the (110) CoMn<sub>8</sub> surface (I4/mmm) (film thickness 10.4 Å) was studied in PBEsol (remark: doubtful: the cells may be in different spin or electronic states, so their differences needn't come from the stated change), where its density of states within about 0.2 eV of the Fermi energy equals 1.377 states/eV per atom.
MoFe2Pt3 (P4/mmm) was studied in HSE06, where its density of states within about 0.2 eV of the Fermi energy equals 0.434 states/eV per atom, its spin polarisation near the Fermi level equals -24.11 % and its largest atomic spin magnetic moment equals 3.496 μ_B.
the (11-20) Al<sub>2</sub>CuTi surface (R-3m) (film thickness 4.2 Å) was studied in r2SCAN, where its density of states within about 0.2 eV of the Fermi energy equals 0.804 states/eV per atom.
A nanosheet of SnVTiS<sub>6</sub> (R3) (number of layers: 2) was studied in r²SCAN+D3(BJ), where its density of states within about 0.2 eV of the Fermi energy equals 0.322 states/eV per atom.
Within PBEsol, the (101) surface of YScAg4 (P4/mmm) (10.0 Å film) is found to have a density of states within about 0.2 eV of the Fermi energy of 0.536 states/eV per atom.
PdPt<sub>3</sub> (P6<sub>3</sub>/mmc) was studied in TASK, where its density of states within about 0.2 eV of the Fermi energy equals 1.704 states/eV per atom.
Al<sub>2</sub>ZnSc<sub>3</sub> (P4/mmm) was studied in PBEsol, where its density of states within about 0.2 eV of the Fermi energy equals 0.532 states/eV per atom.
NbMo2 (I4/mmm) was studied in r²SCAN+SOC, where its density of states within about 0.2 eV of the Fermi energy equals 0.440 states/eV per atom and its average Fermi velocity equals 7.956 10⁵ m/s.
The (10-10) surface of Au5CuSn6 (P-31m) (12.9 Å film) was studied in HSE06, where its density of states within about 0.2 eV of the Fermi energy equals 0.352 states/eV per atom.
the (110) FeMoTi<sub>2</sub> surface (P4/mmm) (film thickness 8.5 Å) was studied in optPBE-vdW, where its density of states within about 0.2 eV of the Fermi energy equals 1.299 states/eV per atom.
the (10-10) Cu<sub>3</sub>SrSi<sub>2</sub> surface (P6<sub>3</sub>/mmc) (film thickness 3.5 Å) was studied in PBEsol, where its density of states within about 0.2 eV of the Fermi energy equals 0.270 states/eV per atom.
Within LDA, a (100) slab of ZrMgSb (thickness ≈ 11 Å, indices referred to the ordered cell) is found to have a density of states within about 0.2 eV of the Fermi energy of 0.508 states/eV per atom.
Within LDA, the (100) surface of CaYZn4 (Immm) (6.6 Å film) is found to have a density of states within about 0.2 eV of the Fermi energy of 0.865 states/eV per atom.
Al<sub>3</sub>Zn<sub>2</sub> (P-3m1) was studied in rMS-RPBEl, where its density of states within about 0.2 eV of the Fermi energy equals 0.355 states/eV per atom.
the (100) Mn<sub>2</sub>ZrB<sub>2</sub> surface (I4/mmm) (film thickness 11.8 Å) was studied in HISS, where its density of states within about 0.2 eV of the Fermi energy equals 0.332 states/eV per atom, its spin polarisation near the Fermi level equals 15.60 % and its largest atomic spin magnetic moment equals 4.088 μ_B.
Within PBEsol, the (100) Mo<sub>4</sub>W<sub>4</sub>Nb<sub>3</sub> surface (C2/m) (film thickness 14.3 Å) is found to have a density of states within about 0.2 eV of the Fermi energy of 0.607 states/eV per atom.
Within vdW-DF3-opt2, a (100) slab of RuWV (≈8-Å-thick layer) is found to have a density of states within about 0.2 eV of the Fermi energy of 0.991 states/eV per atom.
Within r²SCAN+rVV10, the (110) NiRu<sub>4</sub>Zr<sub>5</sub> surface (P4/mmm) (film thickness 4.5 Å) (remark: doubtful) is found to have a density of states within about 0.2 eV of the Fermi energy of 0.623 states/eV per atom.
the (110) GaCoMnNb surface (F-43m) (film thickness 6.2 Å) was studied in LDA, where its density of states within about 0.2 eV of the Fermi energy equals 0.929 states/eV per atom, its spin polarisation near the Fermi level equals -27.77 % and its largest atomic spin magnetic moment equals 2.931 μ_B.
the (001) Ru<sub>6</sub>Ti<sub>5</sub>Sb surface (Immm) (film thickness 6.5 Å) was studied in HSE06, where its density of states within about 0.2 eV of the Fermi energy equals 0.519 states/eV per atom.
the (100) Au<sub>6</sub>RhZr<sub>2</sub> surface (C2/m) (film thickness 12.0 Å) was studied in r²SCAN+rVV10, where its density of states within about 0.2 eV of the Fermi energy equals 0.617 states/eV per atom.
the (101) CoCr<sub>2</sub> surface (I4/mmm) (film thickness 9.4 Å) was studied in HSE12, where its density of states within about 0.2 eV of the Fermi energy equals 0.483 states/eV per atom.
the (010) La<sub>3</sub>PSe<sub>2</sub> surface (C2/m) (film thickness 19.1 Å) was studied in r2SCAN, where its density of states within about 0.2 eV of the Fermi energy equals 0.488 states/eV per atom.
Within optB86b-vdW, a (010) slab of In<sub>2</sub>Hf (≈14-Å-thick layer) is found to have a density of states within about 0.2 eV of the Fermi energy of 0.430 states/eV per atom.